| Crystal | Symmetry | Case | Theory | Remark | Result |
|---|---|---|---|---|---|
| clean ZrN(100) surface after uptake of 9.5 I atoms/nm² | - | 0.84 nm² surface cell | RPBE//r2SCAN+rVV10 | - | work function Φ 4.38 eV; work function shift with respect to the unmodified surface 2.25 eV |
| adlayer of vtms on Al/Cu-terminated θ-CuAl2(101) | - | 1.88 nm² cell, vtms: vinyltrimethylsilane, SiC5H12 | rev-vdW-DF2 | - | eΦ at an adsorbate coverage of 2.1 per nm² 4.11 eV; mean atoms-in-molecules (Bader) net charge per adsorbate at 2.1 per square nanometre -1.29 e; eΦ at an adsorbate coverage of 2.7 per nm² 4.14 eV; mean atoms-in-molecules (Bader) net charge per adsorbate at 2.7 per square nanometre -1.26 e |
| VSi2 | P6_222 | unsupported Ø 0.61 nm nanowire with [0001] axial orientation, made, V5Si10 per period, 15 atoms in total | RPBE on rescaled r2SCAN geometries | this method missed its lab check on elements' work functions; partly reconstructed from the ideal cut | work function 4.67 eV |
| clean Ir(100) surface after uptake of 10.2 O atoms/nm² | - | 1.18 nm² surface cell | r2SCAN+rVV10 | a rebuilt layer, which a real surface needn't reach; this method missed its lab check on level shifts | work function Φ 6.55 eV; work function shift with respect to the unmodified surface 0.82 eV |